Calculated properties

O_i defect in amorphous In-Ga oxide, cation ratio In:Ga = 1:5 (charge 0, as a peroxide ion, with O bonded to Ga at 1.86 Å, Ga at 2.35 Å, and O bonded to Ga at 2.04 Å, Ga at 2.19 Å, In at 2.32 Å) was studied in DFT-r2SCAN (remark: a learned potential made the glass), where its bond distance R_O–O equals 1.458 Å, its largest harmonic vibrational wavenumber with only the defect atoms free to move equals 924 cm^-1 and its average Bader charge of those O atoms equals -0.71 e.